r2SCAN+rVV10 predicts that BiSn₂Sr₂ [P4/mbm] has a computed band gap with SOC of 0.00 eV.
HSE06 predicts that NiTeSe [P3m1] has a computed band gap with SOC of 0.00 eV.
r²SCAN predicts that Sn₅La₄Si₂ [P2/m] has a computed band gap with SOC of 0.00 eV.
r²SCAN gives Hf4Ir3Zn [I4/mmm] a computed band gap with SOC of 0.00 eV.
r²SCAN predicts that Bi₂Ca₆ON [Fm-3m] has a computed band gap with SOC of 0.00 eV.
r²SCAN predicts that Ir₂Rh₇La₃ [R-3m] has a computed band gap with SOC of 0.00 eV.
r²SCAN gives Sn₂MgLa₂ [P4/mbm] a computed band gap with SOC of 0.00 eV.
r²SCAN gives HfRh5Zn4 [P4/mmm] a computed band gap with SOC of 0.00 eV.